r2SCAN+rVV10 gives a bilayer of H-WSTe (Te-W-S from the bottom) on H-WSTe (S-W-Te from the bottom) sliding from AbA BcB to AbA CaC stacking (stacking listed bottom to top, anions in uppercase) (remark: not checked against measurements) a sliding barrier per area of 1.268 meV/Å², a peak interlayer shear stress of 330 MPa, a 2D elastic constant C11 of one layer of 125.8 N/m and a 2D elastic constant C12 of one layer of 21.8 N/m.